With r²SCAN, we obtain for Ca2PbBiO6 (R3) (-0.5% biaxial strain in the (10-10) plane) a density of states within about 0.2 eV of the Fermi energy of 0.188 states/eV per atom, a strain energy of 0.507 meV per atom and an average in-plane stress (σ$_{xx}$ + σ$_{yy}$)/2 (tensile > 0) of -0.871 GPa. With r2SCAN+D3(BJ), we obtain for CaRuAs (P4/nmm, #129) a compression modulus of 87 GPa. With r²SCAN, we obtain for TiVO$_{4}$ (I$\bar{4}$m2, #119) (+1.5% biaxial (001) strain at constant perpendicular cell length) a magnetic moment of 0.2 μB/atom. With GGA-PBEsol, we obtain for TaIr3Al2 (P63/mmc) a lowest q = 0 optical phonon frequency ν$_{opt}$ (minus sign if imaginary) of 58.49 1/cm. With HSE, we obtain for Ni$_{10}$HgAu (C2/m, #12) (sheared by +4.5% between the [010] and [100] axes) (remark: doubtful: the cells may be in different spin or electronic states, so their differences needn't come from the stated change) a magnetic moment of 0.7 μB/atom. With AM05, we obtain for Co$_{2}$CuAl$_{3}$ (P4/mmm, #123) (+1.5% biaxial (100) strain at constant perpendicular cell length) a density of states within about 0.2 eV of the Fermi energy of 0.437 states/eV per atom, a strain energy of 5.971 meV per atom and an average in-plane stress (σ$_{xx}$ + σ$_{yy}$)/2 (tensile > 0) of 5.261 GPa. Calculations on Pb$_{6}$SSe$_{2}$Te$_{3}$ (C2/m, #12) with r²SCAN (remark: doubtful) yield an electron effective mass of 0.15 m0. Calculations on hcp Ar (P6$_{3}$/mmc, #194) with LDA yield an atomic volume of 30 Å³/atom. With GGA-PBEsol, we obtain for LaPd$_{2}$Ga (P6$_{3}$/mmc, #194) an E$_{form}$ of -0.8 eV atom⁻¹. Calculations on Ca3Mg3In2Ga (P-62m) with PET-OMAD-S (machine-learned potential) yield an arithmetic mean of the Voigt and Reuss shear moduli of 17.99 GPa, a Young's modulus (Voigt–Reuss–Hill average) of 46.20 GPa, an elastic stiffness c11 of 65.08 GPa, an elastic stiffness c12 of 16.82 GPa, an elastic stiffness c13 of 33.07 GPa and an elastic stiffness c33 of 35.02 GPa. Calculations on C$_{7}$H$_{5}$Br$_{2}$NO$_{2}$ (P$\bar{1}$, #2) with r2SCAN+D3(BJ) yield a largest O–ligand distance in the first coordination shell of 1.002 Å. Calculations on HgSnBi$_{2}$ (Fm$\bar{3}$m, #225) (at 1.5 GPa) with HSE (remark: doubtful) yield a density of states within about 0.2 eV of the Fermi energy of 0.484 states/eV per atom and a mean Fermi speed of 11.23 10⁵ m/s. Calculations on Sr$_{2}$Ag$_{2}$ZrSe$_{4}$S (Cm, #8) with GW (G0W0 from r2SCAN) yield a theoretical energy gap of 1.1 eV. Calculations on Si$_{2}$Ge (P6$_{3}$/mmc, #194) (lattice parameters set to Ni$_{2}$Ge values) with r²SCAN yield a density of states within about 0.2 eV of the Fermi energy of 0.374 states/eV per atom. Calculations on CuAg$_{7}$ (Fm$\bar{3}$m, #225) (biaxial ε$_{∥}$ = +2%, (100) plane) with WC yield a density of states within about 0.2 eV of the Fermi energy of 0.279 states/eV per atom. Calculations on CuInSn$_{2}$O$_{6}$ (R3, #146) with MACE-MPA-0 (machine-learned potential) yield an arithmetic mean of the Voigt and Reuss shear moduli of 45.85 GPa, a Young's modulus (Voigt–Reuss–Hill average) of 121.2 GPa, an elastic stiffness c11 of 236.6 GPa, an elastic stiffness c12 of 122.5 GPa, an elastic stiffness c13 of 65.67 GPa and an elastic stiffness c33 of 122.0 GPa.